bare W(110) surface, benzoic acid adsorbed, supercell area of 1.13 nm²
functional: transition-state theory on r2SCAN+rVV10
Arrhenius activation energy for molecular desorption (250 °C): 4.47 eV
log10 of the prefactor of molecular desorption in s⁻¹ at 250 °C: 20.3
log10 of the molecular desorption rate constant in s⁻¹ at 150 °C: -33.0
log10 of the molecular desorption rate constant in s⁻¹ at 250 °C: -22.8
log10 of the molecular desorption rate constant in s⁻¹ at 350 °C: -15.9
log10 of the molecular desorption rate constant in s⁻¹ at 450 °C: -11.0

amorphous TiO2 with 4.1 OH per nm², MoO2Cl2 adsorbed on a full inhibitor layer of acetylacetone (enol) (bound by Hacac + OH* → C5H7O2* + H2O; 2.0 per nm²), less one molecule per cell,, 1.46 nm² cell
functional: transition-state theory on r2SCAN+rVV10
remark: not checked against measurements; a better pose may have been missed; one patch of a glass that a learned potential made; with estimated vibrations
Arrhenius activation energy for molecular desorption (400 °C): 1.12 eV
log10 of the prefactor of molecular desorption in s⁻¹ at 400 °C: 17.2
log10 of the molecular desorption rate constant in s⁻¹ at 250 °C: 6.3
log10 of the molecular desorption rate constant in s⁻¹ at 400 °C: 8.8
log10 of the molecular desorption rate constant in s⁻¹ at 550 °C: 10.3

bare Mo(110), MoOCl4 adsorbed on a full inhibitor layer of butanethiol (bound by BuSH → C4H9S* + ½ H2; 5.9 per nm²), less one molecule per cell,, 1.54 nm² cell
functional: transition-state theory on optB88-vdW//r2SCAN+rVV10
remark: not checked against measurements; its electronic state is in doubt; the inhibitors move aside, over an unknown barrier; with estimated vibrations
Arrhenius activation energy for molecular desorption (400 °C): 4.26 eV
log10 of the molecular desorption rate constant in s⁻¹ at 250 °C: -23.5
log10 of the molecular desorption rate constant in s⁻¹ at 400 °C: -14.3
log10 of the molecular desorption rate constant in s⁻¹ at 550 °C: -8.5

amorphous SiO2 with 4.1 OH per 100 Å² of surface, butylamine adsorbed, supercell area of 1.45 nm²
functional: transition-state theory on r2SCAN+rVV10
remark: not checked against measurements; one patch of a glass that a learned potential made; the slab has a lower form
Arrhenius activation energy for molecular desorption (250 °C): 1.25 eV
log10 of the prefactor of molecular desorption in s⁻¹ at 250 °C: 18.3
log10 of the molecular desorption rate constant in s⁻¹ at 150 °C: 3.4
log10 of the molecular desorption rate constant in s⁻¹ at 250 °C: 6.2
log10 of the molecular desorption rate constant in s⁻¹ at 350 °C: 8.2
log10 of the molecular desorption rate constant in s⁻¹ at 450 °C: 9.5

non-crystalline Si3N4 with 4.3 surface NH2 and 4.3 surface NH per square nanometer, tricarbonyl(trimethylenemethane)ruthenium adsorbed on a full inhibitor layer of dichlorodimethylsilane (bound by SiMe2Cl2 + H* → SiC2H6Cl* + HCl; 2.6 per nm²), less one molecule per cell,, supercell area of 1.16 nm²
functional: transition-state theory on optB88-vdW//r2SCAN+rVV10
remark: not checked against measurements; one patch of a glass that a learned potential made; the slab has a lower form; with estimated vibrations
Arrhenius activation energy for molecular desorption (250 °C): 0.68 eV
log10 of the molecular desorption rate constant in s⁻¹ at 150 °C: 9.4
log10 of the molecular desorption rate constant in s⁻¹ at 250 °C: 11.0
log10 of the molecular desorption rate constant in s⁻¹ at 350 °C: 12.0

amorphous HfO2 with 6.7 OH per nm², tetrakis(dimethylamido)hafnium adsorbed on a full inhibitor layer of chlorotrimethylsilane (bound by SiMe3Cl + H* → SiC3H9* + HCl; 2.5 per nm²), 1.19 nm² cell
functional: transition-state theory on optB88-vdW//r2SCAN+rVV10
remark: not checked against measurements; one patch of a glass that a learned potential made; with estimated vibrations
Arrhenius activation energy for molecular desorption (250 °C): 1.08 eV
log10 of the molecular desorption rate constant in s⁻¹ at 150 °C: 6.2
log10 of the molecular desorption rate constant in s⁻¹ at 250 °C: 8.7
log10 of the molecular desorption rate constant in s⁻¹ at 350 °C: 10.4

amorphous Al2O3 with 7.2 OH per 100 Å² of surface, MoCl5 adsorbed on a full inhibitor layer of hexafluoroacetylacetone (enol) (bound by Hhfac + OH* → C5HO2F6* + H2O; 2.7 per nm²), less one molecule per cell,, supercell area of 1.11 nm²
functional: transition-state theory on optB88-vdW//r2SCAN+rVV10
remark: not checked against measurements; one patch of a glass that a learned potential made; the slab has a lower form; with estimated vibrations
Arrhenius activation energy for molecular desorption (400 °C): 0.94 eV
log10 of the molecular desorption rate constant in s⁻¹ at 250 °C: 9.0
log10 of the molecular desorption rate constant in s⁻¹ at 400 °C: 11.0
log10 of the molecular desorption rate constant in s⁻¹ at 550 °C: 12.3

bare Ru(0001) surface, tricarbonyl(2,3-dimethylbutadiene)ruthenium adsorbed on a full inhibitor layer of pyridine (bound by pyridine → pyridine*; 2.5 per nm²), supercell area of 1.57 nm²
functional: transition-state theory on optB88-vdW//r2SCAN+rVV10
remark: not checked against measurements; it binds more strongly between the inhibitors; with estimated vibrations
Arrhenius activation energy for molecular desorption (250 °C): 0.72 eV
log10 of the molecular desorption rate constant in s⁻¹ at 150 °C: 9.8
log10 of the molecular desorption rate constant in s⁻¹ at 250 °C: 11.5
log10 of the molecular desorption rate constant in s⁻¹ at 350 °C: 12.6

clean (001) surface of C54-type TiSi2, HfCl4 adsorbed on a full inhibitor layer of (dimethylamino)trimethylsilane (bound by SiMe3(NMe2) → SiC3H9* + C2H6N*; 1.3 per nm²), supercell area of 1.57 nm²
functional: transition-state theory on optB88-vdW//r2SCAN+rVV10
remark: not checked against measurements; it binds more strongly between the inhibitors; the slab has a lower form; with estimated vibrations
Arrhenius activation energy for molecular desorption (250 °C): 0.57 eV
log10 of the molecular desorption rate constant in s⁻¹ at 150 °C: 10.9
log10 of the molecular desorption rate constant in s⁻¹ at 250 °C: 12.2
log10 of the molecular desorption rate constant in s⁻¹ at 350 °C: 13.0

bare Pt(111), MoO2Cl2 adsorbed on a full inhibitor layer of bis(dimethylamino)dimethylsilane (bound by SiMe2(NMe2)2 → SiC6H17N2* + ½ H2; 1.2 per nm²), 1.67 nm² cell
functional: transition-state theory on rev-vdW-DF2//r2SCAN+rVV10
remark: not checked against measurements; with estimated vibrations
Arrhenius activation energy for molecular desorption (400 °C): 1.21 eV
log10 of the molecular desorption rate constant in s⁻¹ at 250 °C: 5.7
log10 of the molecular desorption rate constant in s⁻¹ at 400 °C: 8.3
log10 of the molecular desorption rate constant in s⁻¹ at 550 °C: 10.0

amorphous InGaZnO4 with 6.9 OH per 100 Å² of surface, MoO2Cl2 adsorbed on a full inhibitor layer of aniline (bound by aniline + OH* → C6H6N* + H2O; 4.3 per nm²), supercell area of 1.16 nm²
functional: transition-state theory on optB88-vdW//r2SCAN+rVV10
remark: not checked against measurements; one patch of a glass that a learned potential made; the slab has a lower form; with estimated vibrations
Arrhenius activation energy for molecular desorption (400 °C): 0.59 eV
log10 of the molecular desorption rate constant in s⁻¹ at 250 °C: 10.7
log10 of the molecular desorption rate constant in s⁻¹ at 400 °C: 12.0
log10 of the molecular desorption rate constant in s⁻¹ at 550 °C: 12.8

clean TiN(100), MoCl5 adsorbed on a full inhibitor layer of thiophene (bound by thiophene → C4H3S* + ½ H2; 3.9 per nm²), supercell area of 1.78 nm²
functional: transition-state theory on r2SCAN+rVV10
remark: not checked against measurements; with estimated vibrations
Arrhenius activation energy for molecular desorption (400 °C): 2.80 eV
log10 of the prefactor of molecular desorption in s⁻¹ at 400 °C: 18.7
log10 of the molecular desorption rate constant in s⁻¹ at 250 °C: -8.3
log10 of the molecular desorption rate constant in s⁻¹ at 400 °C: -2.2
log10 of the molecular desorption rate constant in s⁻¹ at 550 °C: 1.6

H-terminated Si(100)-(2×1), one H per surface dimer atom, (2,4-dimethylpentadienyl)(ethylcyclopentadienyl)ruthenium adsorbed, supercell area of 1.18 nm²
functional: transition-state theory on HSE06-D3(BJ)//r2SCAN+rVV10
remark: not checked against measurements; crowded by its periodic images
Arrhenius activation energy for molecular desorption (250 °C): 0.68 eV
log10 of the molecular desorption rate constant in s⁻¹ at 150 °C: 9.6
log10 of the molecular desorption rate constant in s⁻¹ at 250 °C: 11.2
log10 of the molecular desorption rate constant in s⁻¹ at 350 °C: 12.2
log10 of the molecular desorption rate constant in s⁻¹ at 450 °C: 13.0

amorphous MoO3, OH coverage 4.1 nm⁻² (native MoOx model), aniline adsorbed, supercell area of 1.46 nm²
functional: transition-state theory on rev-vdW-DF2//r2SCAN+rVV10
remark: not checked against measurements; an electron probably moves on adsorption; one patch of a glass that a learned potential made; the adsorbed molecule is an ion
Arrhenius activation energy for molecular desorption (250 °C): 0.74 eV
log10 of the molecular desorption rate constant in s⁻¹ at 150 °C: 7.7
log10 of the molecular desorption rate constant in s⁻¹ at 250 °C: 9.4
log10 of the molecular desorption rate constant in s⁻¹ at 350 °C: 10.5
log10 of the molecular desorption rate constant in s⁻¹ at 450 °C: 11.3

bare Cu(111) surface, tetrakis(dimethylamido)hafnium adsorbed on a full inhibitor layer of diethyl sulfide (bound by Et2S → C4H9S* + ½ H2; 2.7 per nm²), less one molecule per cell,, supercell area of 1.48 nm²
functional: transition-state theory on r2SCAN+rVV10
remark: not checked against measurements; with estimated vibrations
Arrhenius activation energy for molecular desorption (250 °C): 0.92 eV
log10 of the prefactor of molecular desorption in s⁻¹ at 250 °C: 19.1
log10 of the molecular desorption rate constant in s⁻¹ at 150 °C: 8.1
log10 of the molecular desorption rate constant in s⁻¹ at 250 °C: 10.2
log10 of the molecular desorption rate constant in s⁻¹ at 350 °C: 11.6